Calculated properties

trigonal platinum copper silver antimonide (Pt4Cu3AgSb8) [#164] / MACE-MPA-0 (machine-learned potential) / formation energy: -0.24 eV atom⁻¹
monoclinic ZrTi3Co2Pb2 intermetallic [#6] / PET-OMat-S (machine-learned potential) / isotropic shear modulus μ (Hill approximation): 42.30 GPa / Hill-averaged Young's modulus: 111.0 GPa / Hill-averaged Poisson ratio: 0.312 / isotropic aggregate VP: 4.261 km s⁻¹ / polycrystalline transverse sound velocity: 2.228 km s⁻¹ / Debye characteristic temperature from elastic data: 279.6 K
trigonal gallium bismuth sulfide (Ga2Bi2S5) [#164], on the lattice of Ga2Bi2Se5 / DFT-HSE06 (remark: doubtful) / calculated VBM–CBM gap: 0.34 eV
orthorhombic Cu2In3Bi intermetallic [#42] / DFT-HSE06 / formation energy: 0.00 eV atom⁻¹
orthorhombic Zr2Pb3SrS4Te4 [#38] / SevenNet-l3i5 (machine-learned potential) / formation energy: -0.97 eV atom⁻¹
tetragonal AgRaSCl [#129] / DFT (LDA) / directionally averaged hole effective mass (harmonic mean): 1.168 m₀
SnO [Pca21], +1.5% uniaxial strain along [100] / rev-vdW-DF2 / calculated VBM–CBM gap: 1.70 eV; vs experiment: unstrained SnO (P4/nmm): band gap 0.7 eV (indirect, approximate)
triclinic C28H30O2S2 [#2] / SCC-DFTB+LJ (tight binding) (remark: doubtful) / directionally averaged hole effective mass (harmonic mean): 6.643 m₀
trigonal molybdenum tin sulfide (Mo2SnS6) [#164] / DFT-r2SCAN (remark: doubtful: it includes the strain energy of another functional's geometry) / formation energy: -0.55 eV atom⁻¹
C16H11IS [P1] / rVV10 / formation energy: -0.05 eV atom⁻¹
cubic K4HF3 [#221] / DFT-PBEsol / average electron effective mass: 0.92 m₀
AuGaTe2 [I-42d] / rSCAN (remark: doubtful: it includes the strain energy of another functional's geometry) / formation energy: -0.29 eV atom⁻¹
monoclinic ZnBa2O2Cl2 [#12], on the lattice of Sr2ZnO2Cl2 / DFT-PBEsol (remark: doubtful: two programs disagree under PBEsol) / calculated Eg^dir: 4.080 eV
orthorhombic perovskite potassium metaniobate, +4.5% shear strain between [001] and [100] / DFT-HSE06 / mean nearest-neighbour (NN) spacing: 2.042 Å / shortest Nb–X distance (X in the first shell): 1.855 Å / longest Nb bond length in the first coordination shell: 2.206 Å
AlGaO3 [C2/c], -1.6% biaxial strain in the (001) plane / DFT-PBEsol / directionally averaged hole effective mass (harmonic mean): 1.955 m₀ / total energy per atom referenced to zero strain: 5.750 meV per atom / direction-averaged in-plane stress σip (positive for tension): -5.642 GPa
orthorhombic Sc6Ru3Pd2 intermetallic [#71] / LDA (VWN) / calculated VBM–CBM gap: 0.00 eV
rhombohedral PbMgSSe [#160], +1.2% uniaxial strain along [0001] / HSE06@PBE / calculated Eg^dir: 1.767 eV
LuPt5 [P6/mmm] / DFT-r2SCAN / formation energy: -0.67 eV atom⁻¹
BaCu4Se3 [Cmcm] / DFT-r2SCAN / mean atomic volume: 20.0 Å^3/atom
hexagonal molybdenum tungsten nitride (MoWN4) [#187], +3% biaxial strain in the (11-20) plane / DFT-HSE06 / ε⊥ (normal to the (11-20) plane): -1.692 %
hexagonal Fe6BP2 [#189], no spin / RPA@PBEsol (remark: doubtful: it includes the strain energy of another functional's geometry) / energy relative to the ferromagnetically initialized state: 250.8 meV per Fe atom
triclinic In2TlCsICl3 [#1], P1 order with 45% unlike pairs / DFT-r2SCAN / calculated VBM–CBM gap: 2.69 eV
Ga2BN3 [Imm2], at 2.5 GPa / DFT-r2SCAN / a: 2.946 Å / unit cell dimension b: 8.861 Å / c-axis length: 4.262 Å / density ρ: 5.739 g/cm³ / mean nearest-neighbour (NN) spacing: 1.700 Å / shortest N–X distance (X in the first shell): 1.549 Å
orthorhombic Y3Pd3Zn2Cd intermetallic [#38] / vdW-DF-C09 / density of states within about 0.2 eV of the Fermi energy: 0.696 states/eV per atom